Within r2SCAN+rVV10 with HSE06 band edges, the tetragonal La2Pd2O5(100)/hexagonal WSe2(0001) heterojunction is found to have a valence band offset (La2Pd2O5 relative to WSe2) of -0.48 eV and a conduction band offset (La2Pd2O5 relative to WSe2) of 0.97 eV. Within r2SCAN+rVV10 with HSE06 band edges, bcc Ta(100) deposited on wurtzite-stannite Cu2MgSiSe4(010) (remark: this method failed a lab check: a barrier's change between two metals on one substrate) is found to have an electron barrier height of 1.03 eV and a hole barrier height of 1.08 eV. the chalcopyrite CuAlTe2(110)/cubic InP(110) heterojunction was studied in HSE06, where its valence band offset (CuAlTe2 relative to InP) equals 0.52 eV. the KNbO3/Ba0.5Pb0.5Sn0.25Ti0.75O3 heterojunction grown on PbTiO3(001) was studied in a dielectric-dependent hybrid + SOC, where its valence band offset (KNbO3 relative to Ba0.5Pb0.5Sn0.25Ti0.75O3) equals -0.628 eV, its calculated E_g(KNbO3) equals 2.958 eV and its calculated E_g(Ba0.5Pb0.5Sn0.25Ti0.75O3) equals 2.797 eV. Within r2SCAN+rVV10, Rh(111) on TiO2(101) (anatase structure) is found to have an interfacial distance of 1.87 Å. the trigonal TiS2(0001)/trigonal Mg4Ta2O9(0001) heterojunction was studied in r2SCAN+rVV10 with HSE06 band edges, where its valence band offset (TiS2 relative to Mg4Ta2O9) equals 0.71 eV and its conduction band offset (TiS2 relative to Mg4Ta2O9) equals -4.56 eV. P6/mmm YSi2(10-10) on Cmce BaB2Se6(001) was studied in r2SCAN+rVV10 with HSE06 band edges (remark: this method failed a lab check: a barrier's change between two metals on one substrate), where its electron barrier height equals 0.95 eV and its hole barrier height equals 1.64 eV. rhombohedral GeTe(11-20) on tetragonal Cu2ZnGeSe4(101) was studied in r2SCAN+rVV10, where its interface separation energy equals 0.62 J m-2, its shortest film–substrate distance equals 2.41 Å and its interface dipole potential step ΔV equals -0.45 eV.